PET-OMAD-S+D3(BJ) (machine-learned potential) gives trigonal CdMg<sub>2</sub>Se<sub>4</sub>Zn (P3m1, #156) (remark: without LO-TO splitting) a highest phonon wavenumber at q = 0 (without LO–TO splitting) of 320 cm-1. MACE-MPA-0 (machine-learned potential) gives orthorhombic BCoFe (Fmmm, #69) (biaxial ε<sub>∥</sub> = +1.6%, (100) plane) an E(ε) − E(0) of 6.276 meV/atom and a direction-averaged in-plane stress σ<sub>ip</sub> (positive for tension) of 6.854 GPa. PET-OMAD-S (machine-learned potential) predicts that monoclinic AgBrInP (P2/m, #10) has an atomic volume of 21.7 Å³ per atom. GFN1-xTB (tight binding) predicts that monoclinic ordered Sn<sub>0.3</sub>Ge<sub>0.4</sub>Si<sub>0.3</sub> (Cm, #8) has a lowest ω<sub>opt</sub>(Γ) (< 0 if imaginary) of 26.57 cm-1. PET-OMat-S (machine-learned potential) gives trigonal ordered Ta<sub>0.5</sub>Nb<sub>0.5</sub>N (P-3m1, #164) a C<sub>44</sub> of 208.0 GPa, a ν<sub>H</sub> of 0.254, a longitudinal wave velocity of the polycrystalline aggregate of 7.017 km s⁻¹, a S-wave velocity of the polycrystalline material of 4.029 km s⁻¹ and a Debye temperature from elastic constants of 598.8 K. GGA-PBE gives Cr4ZnSiC2 (P-6m2) (+0.8% biaxial strain in the (0001) plane) a DOS within ~0.2 eV of E<sub>F</sub> of 0.693 states/eV per atom. GGA-PBE predicts that orthorhombic AuCuSn<sub>2</sub> (Pnnm, #58) has a lattice constant a of 5.325 Å, a length of lattice vector b of 7.403 Å, a cell parameter along the c axis of 4.384 Å, a ρ of 9.568 g/cm³ and a mean nearest-neighbour distance of 2.719 Å. PBE+D3(BJ) gives trigonal ordered WSe<sub>1.25</sub>Te<sub>0.75</sub> (P3m1, #156) (uniaxially strained by -2.25% along [1-100]) an E(ε) − E(0) of 6.202 meV/atom and a uniaxial stress (tension positive) of -4.147 GPa. GGA-PBE gives hexagonal INi<sub>2</sub>P (P-6m2, #187) a DOS within ~0.2 eV of E<sub>F</sub> of 0.821 states/eV per atom and a Fermi-surface average of v<sub>F</sub> of 3.385 10⁵ m/s. GGA-PBE gives CsCl-type AgCl a mean high-frequency relative permittivity of 5.772, an isotropically averaged refractive index n(λ → ∞) of 2.403 and a signed birefringence (n<sub>ε</sub> − n<sub>ω</sub>) of 0.000. Measurements on AgCl (chlorargyrite, Fm-3m) find a refractive index of 2.07 (at 589 nm, cubic). Measurements on AgCl (phase not stated) find an electronic permittivity of 4 (from n squared). GGA-PBEsol gives orthorhombic O<sub>4</sub>PTi (Cmcm, #63) (biaxial ε<sub>∥</sub> = +1%, (010) plane) a calculated energy gap of 0.00 eV. GGA-PBE gives triclinic ordered Si<sub>0.5</sub>Ge<sub>0.5</sub> (P1, #1) a lattice constant a of 5.810 Å, a length of lattice vector b of 5.943 Å, a cell parameter along the c axis of 5.944 Å, a ρ of 4.211 g/cm³, a mean nearest-neighbour distance of 2.410 Å and a shortest center-to-vertex distance in the Ge coordination polyhedron of 2.426 Å.